{"compound": "YGa₂N₃", "space_group": "#156", "system": "substitutional Zn on the Ga site (site 2 of 2), substitution level 1/8", "method": "r²SCAN+rVV10", "net μ_spin per cell [μB]": 1, "highest spin magnetic moment among all atomic sites [μB]": 0.194}
{"compound": "Hf₄S₇Se", "space_group": "#156", "system": "substitutional As on the S site (site 2 of 3), substitution level 1/21", "method": "r²SCAN+rVV10", "remark": "doubtful: the moment doesn't fit the electron count, so bands are partly filled on this k-mesh", "net μ_spin per cell [μB]": 0.777, "highest spin magnetic moment among all atomic sites [μB]": 0.155}
{"compound": "HfTiO₄", "space_group": "#119", "system": "substitutional vanadium on the Ti site, substitution level 1/5", "method": "r²SCAN+D3(BJ)", "net μ_spin per cell [μB]": 1, "highest spin magnetic moment among all atomic sites [μB]": 0.833}
{"compound": "GaAl₃O₆", "space_group": "#148", "system": "substitutional Pb on the Ga site, substitution level 1/4", "method": "PBE", "net μ_spin per cell [μB]": 0.971, "highest spin magnetic moment among all atomic sites [μB]": 0.275}
{"compound": "In₆AlP₂As₅", "space_group": "#1", "system": "neutral missing In atom (site 6 of 6), 28-atom supercell", "method": "B3LYP", "remark": "doubtful", "net μ_spin per cell [μB]": 0.500, "highest spin magnetic moment among all atomic sites [μB]": 0.133}
{"compound": "Ga₂AlPAs₂", "space_group": "#156", "system": "substitutional Si on the Ga site (next to 4 As), dopant: Si, 25%", "method": "PBEsol", "remark": "doubtful", "net μ_spin per cell [μB]": 0.198, "highest spin magnetic moment among all atomic sites [μB]": 0.027}
{"compound": "Sn2SeTe", "space_group": "R-3m", "system": "neutral Te vacancy, 28-atom cell", "method": "HSE06", "remark": "doubtful", "net μ_spin per cell [μB]": 0.000}
{"compound": "InGa₄AlP₆", "space_group": "#156", "system": "substitutional Fe on the Ga site (site 1 of 4), substitution level 1/12", "method": "r2SCAN", "net μ_spin per cell [μB]": 4.999, "highest spin magnetic moment among all atomic sites [μB]": 3.560}